{"formula": "MgZrTeO6", "sg": "P-31c", "xc": "DFT-r2SCAN", "single-axis rms displacement u_rms (Mg, 0 K) [Å]": 0.057, "single-axis rms displacement u_rms (Zr, 0 K) [Å]": 0.038, "single-axis rms displacement u_rms (Te, 0 K) [Å]": 0.029, "single-axis rms displacement u_rms (O, 0 K) [Å]": 0.054}
{"formula": "CaPd2P2", "sg": "I4/mmm", "xc": "DFT-r2SCAN", "single-axis rms displacement u_rms (Ca, 0 K) [Å]": 0.051, "single-axis rms displacement u_rms (Pd, 0 K) [Å]": 0.043, "single-axis rms displacement u_rms (P, 0 K) [Å]": 0.049}
{"formula": "β-Ag2Te", "sg": "P21/c", "xc": "DFT-r2SCAN", "single-axis rms displacement u_rms (Ag, 0 K) [Å]": 0.052, "single-axis rms displacement u_rms (Te, 0 K) [Å]": 0.042}
{"formula": "Ba4Fe2S4I5", "sg": "I4/m", "xc": "r²SCAN+rVV10", "single-axis rms displacement u_rms (Ba, 0 K) [Å]": 0.043, "single-axis rms displacement u_rms (Fe, 0 K) [Å]": 0.045, "single-axis rms displacement u_rms (S, 0 K) [Å]": 0.054, "single-axis rms displacement u_rms (I, 0 K) [Å]": 0.047}
{"formula": "BeO", "sg": "P63/m", "xc": "DFT-r2SCAN", "single-axis rms displacement u_rms (Be, 0 K) [Å]": 0.057, "single-axis rms displacement u_rms (O, 0 K) [Å]": 0.049}
{"formula": "Fe2(SeO3)3", "sg": "P63/m", "xc": "r²SCAN+U", "single-axis rms displacement u_rms (Fe, 0 K) [Å]": 0.044, "single-axis rms displacement u_rms (Se, 0 K) [Å]": 0.040, "single-axis rms displacement u_rms (O, 0 K) [Å]": 0.064}
{"formula": "Ba2Ta6O15(SeO3)2", "sg": "C2/m", "xc": "DFT-r2SCAN", "single-axis rms displacement u_rms (Ba, 0 K) [Å]": 0.039, "single-axis rms displacement u_rms (Ta, 0 K) [Å]": 0.027, "single-axis rms displacement u_rms (Se, 0 K) [Å]": 0.037, "single-axis rms displacement u_rms (O, 0 K) [Å]": 0.061}
{"formula": "SnGeO3", "sg": "C2/c", "xc": "DFT-r2SCAN", "single-axis rms displacement u_rms (Sn, 0 K) [Å]": 0.038, "single-axis rms displacement u_rms (Ge, 0 K) [Å]": 0.036, "single-axis rms displacement u_rms (O, 0 K) [Å]": 0.064}